Simulation summary

simulation model 2 of a non-crystalline SiO2 layer over non-crystalline InGaZnO4, O atom (bonded to 1 H at 0.96 Å, 1 Si at 1.68 Å and 1 In at 2.39 Å; bonded to the added H; 2.0 Å into the amorphous SiO2 from the interface) at interstitial H (charge +1; 2.8 Å into the amorphous SiO2 from the interface) in a stack by PBEsol ΔSCF on HSE06 geometries (remark: atoms' shifts narrowly missed their lab check; one small model of the interface) → O 1s binding energy shift with respect to the same atom without the defect 3.65 eV, O 1s binding-energy shift excluding final-state screening, vs. the same atom with no defect 2.93 eV, screening part of the defect-induced O 1s core-level shift (same atom, with vs. without the defect) 0.72 eV
amorphous phase of InGaZnO4 (3 K/ps quench), O atom (neighbours Ga at 1.77 Å (which has 3 O), Ga at 1.83 Å (4 O), Zn at 2.08 Å (5 O); 3.12 Å from the defect) at an O vacancy (charge +2; the missing O was bonded to 1 In, 1 Ga and 1 Zn; nearest metals In at 2.1 Å, Ga at 2.4 Å, Zn at 2.7 Å, Ga at 3.6 Å and Ga at 3.7 Å) by HSE06 ΔSCF on r²SCAN geometries (remark: not checked against measurements; a learned potential made the glass; includes a lasting rearrangement of the glass; without the cell's charged background, about 0.2 eV higher per unit of positive charge) → O 1s core-level binding energy shift relative to the O average in the defect-free film 1.30 eV
amorphous GaZnO_x (Ga/Zn = 2/1), O atom (neighbours Ga at 1.83 Å (which has 4 O), Ga at 1.87 Å (4 O), Zn at 1.97 Å (4 O); 2.84 Å from the defect) at an O vacancy holding one H (charge +1; as H on metal; the missing O was bonded to 3 Ga; nearest metals Ga at 1.8 Å, Ga at 1.9 Å, Ga at 2.9 Å, Ga at 3.5 Å and Zn at 3.5 Å) by r²SCAN ΔSCF (remark: not checked against measurements; a learned potential made the glass; without the cell's charged background, about 0.2 eV higher per unit of positive charge) → O 1s core-level binding energy shift relative to the O average in the defect-free film 0.48 eV
hydroxylated (0001) surface of hexagonal La2O3 with 10.0 OH groups per nm², surface O atom (bonded to 2 H and La; donating an H bond to O; 0.7 Å above the adsorbate-free surface's top heavy atom) beside reacted SiHCl3 (split into Cl2HSi (on O) and Cl (on La)), surface concentration Γ = 0.83 nm⁻² by HSE06 ΔSCF on r²SCAN+rVV10 geometries (remark: its lab check passed, but had no case like this; one of several forms of this termination; the surface is metastable, as it has a lower form; the substrate's O line converged slowly; other products may be lower; a little less sure, as it converged slowly) → O 1s relative binding energy (substrate line set to zero) 4.12 eV
amorphous InGaO_x (In/Ga = 1/5), O atom (neighbours Ga at 1.93 Å (which has 5 O), Ga at 1.96 Å (4 O), In at 2.10 Å (6 O), In at 2.28 Å (6 O); 3.58 Å from the defect) at an O vacancy (charge +2; the missing O was bonded to 3 Ga; nearest metals Ga at 1.6 Å, Ga at 2.4 Å, Ga at 3.1 Å, In at 3.3 Å and Ga at 3.6 Å) by r²SCAN ΔSCF (remark: not checked against measurements; a learned potential made the glass; includes a lasting rearrangement of the glass; without the cell's charged background, about 0.2 eV higher per unit of positive charge) → O 1s core-level binding energy shift relative to the O average in the defect-free film 0.19 eV
amorphous InGaO_x (In/Ga = 1/1), O atom (neighbours Ga at 1.88 Å (which has 4 O), In at 2.10 Å (6 O), In at 2.13 Å (4 O); 3.15 Å from the defect) at an O vacancy holding one H (charge -1; as H on metal; the missing O was bonded to 2 In and 2 Ga; nearest metals Ga at 2.3 Å, In at 2.3 Å, Ga at 2.5 Å, In at 2.7 Å and Ga at 2.8 Å) by LAK ΔSCF on r²SCAN geometries (remark: not checked against measurements; a learned potential made the glass; it may ionize in a larger cell; metals trap two of the electrons, and in HSE06 such forms are almost never as stable as charge +1; without the cell's charged background, about 0.2 eV higher per unit of positive charge) → O 1s core-level binding energy shift relative to the O average in the defect-free film -0.88 eV
amorphous InZnO_x (In/Zn = 2/1), O atom (neighbours Zn at 2.12 Å (which has 4 O), In at 2.12 Å (6 O), In at 2.19 Å (6 O), In at 2.30 Å (6 O)), quenched structure 6, no defects by HSE06 ΔSCF on r²SCAN geometries (remark: not checked against measurements; a learned potential made the glass) → O 1s core-level binding energy shift relative to the O average in the defect-free film -0.26 eV
all-amorphous La2O3-on-HfO2 stack, O atom (bonded to 5 La at 2.37 to 2.90 Å; 6.0 Å from the defect's centre; 5.0 Å into the amorphous La2O3 from the other interface) at an O vacancy (charge 0; 3.5 Å into the amorphous La2O3 from the interface) in a stack by r²SCAN ΔSCF on HSE06 geometries (remark: atoms' shifts narrowly missed their lab check; one small model of the interface; includes a wider rearrangement of the stack; atoms move off their sites; the atoms were relaxed in a higher electronic state) → O 1s binding energy shift with respect to the same atom without the defect 0.06 eV
amorphous Al2O3 on amorphous InGa3Zn2O8, O atom (bonded to 3 Al at 1.77 to 1.80 Å; 2.5 Å from the defect's centre; 3.7 Å into the amorphous Al2O3 from the interface) at interstitial O (charge -2; 2.8 Å into the amorphous Al2O3 from the interface) in a stack by HSE06 ΔSCF (remark: atoms' shifts narrowly missed their lab check; one small model of the interface; includes a wider rearrangement of the stack) → O 1s binding energy shift with respect to the same atom without the defect -0.98 eV
amorphous In-Zn oxide (In:Zn = 5:1), O atom (neighbours In at 2.06 Å (which has 6 O), In at 2.07 Å (6 O), In at 2.20 Å (6 O)), defect-free, quenched sample 3 by LAK ΔSCF on r²SCAN geometries (remark: not checked against measurements; a learned potential made the glass) → O 1s core-level binding energy shift relative to the O average in the defect-free film -0.49 eV
non-crystalline In–Ga–Zn oxide with [In]:[Ga]:[Zn] = 5:1:6, O atom (neighbours In at 2.08 Å (which has 5 O), In at 2.17 Å (5 O), In at 2.18 Å (5 O), In at 2.32 Å (6 O)), quenched structure 6, no defects by LAK ΔSCF on r²SCAN geometries (remark: not checked against measurements; a learned potential made the glass) → O 1s core-level binding energy shift relative to the O average in the defect-free film 0.26 eV
hydroxylated rutile SnO2(110) with 4.7 terminal and 4.7 bridging OH per nm², O atom (in C2H5O; bonded to C, and to Sn of the surface; accepting 2 H bonds from O) of the adsorbed product of the step OH* + EtOH → OEt* + H2O, surface concentration Γ = 0.78 nm⁻² by r²SCAN ΔSCF on r²SCAN+rVV10 geometries (remark: not checked against measurements; the product may have lower forms) → ΔE_B(O 1s) relative to O bonded to H and C in gas-phase EtOH -2.56 eV, initial-state part of the O 1s shift (relative to O bonded to H and C in gaseous EtOH) 0.16 eV, final-state (screening) part of the O 1s shift (relative to O bonded to H and C in gaseous EtOH) -2.72 eV
hydroxyl-covered anatase TiO2(001) with a terminal OH density of 4.7 × 10¹⁴ cm⁻², O atom (in C3H8O2Ti; bonded to C and Ti) of the adsorbed product of the step (O)2Ti(OiPr)2* + H2O → (O)2Ti(OH)(OiPr)* + iPrOH (earlier: Ti(OiPr)4 binds at O-H and loses OiPr as iPrOH, then the grafted group loses OiPr as iPrOH to another O-H), surface concentration Γ = 0.78 nm⁻² by PBEsol ΔSCF on r²SCAN+rVV10 geometries (remark: not checked against measurements; the real surface's full reconstruction is left out; the product may have lower forms) → core-level O 1s binding-energy shift relative to O bonded to C and Ti in gaseous Ti(OiPr)4 0.14 eV
all-amorphous HfO2-on-SiO2 stack, O atom (bonded to 1 O at 1.44 Å and 2 Hf at 2.14 Å; 2.5 Å from the defect's centre; 1.0 Å into the amorphous HfO2 from the interface) at interstitial O (charge 0; 0.7 Å into the amorphous SiO2 from the interface) in a stack by HSE06 ΔSCF (remark: atoms' shifts narrowly missed their lab check; one small model of the interface; includes a wider rearrangement of the stack; atoms move off their sites) → O 1s BE shift (reference: mean peak position inside the amorphous HfO2, defect absent) 2.58 eV
clean β-Ga2O3(010) surface, O atom (in OH; bonded to H, and to 2 Ga of the surface) of the adsorbed product of the step H2O → OH* + H* (H2O dissociates at a bond to H), surface concentration Γ = 0.73 nm⁻² by PBEsol ΔSCF on r²SCAN+rVV10 geometries (remark: not checked against measurements; the surface is metastable, as it has a lower form; the product may have lower forms) → XPS chemical shift of O 1s vs. O bonded to 2 H in H2O(g) -1.61 eV
As-terminated In0.5Ga0.5As(001)/Al2O3 heterostructure, O atom (bonded to 3 Al at 1.72 to 1.93 Å; 4.1 Å from the defect's centre; 3.3 Å into the amorphous Al2O3 from the interface) at an O vacancy (charge 0; 2.8 Å into the amorphous Al2O3 from the interface) in a stack by r²SCAN ΔSCF on HSE06 geometries (remark: atoms' shifts narrowly missed their lab check; one small model of the interface; the alloy is an ordered stand-in) → O 1s binding energy shift with respect to the same atom without the defect -0.27 eV